Formula	System	Method	Remark	Binding energy to the surface (negative if bound) [eV]
SF₄-adsorbed hydroxylated m-HfO₂ (1̄11) surface, 2.3 bridging and 2.3 terminal OH groups/nm²	undissociated, 0.76 molecules/nm²	HSE06-D3//r2SCAN+rVV10	not checked against measurements; partly dissociated, with a bond stretched by over 18%; at best metastable, as a reacted form is lower in r2SCAN+rVV10	-1.09
H₂S adsorbed on a fluorinated α-Al₂O₃(0001) surface bearing 5.1 terminal F/nm² and 5.1 bridging F/nm²	undissociated, 0.73 molecules/nm²	r2SCAN+rVV10	not checked against measurements	-0.69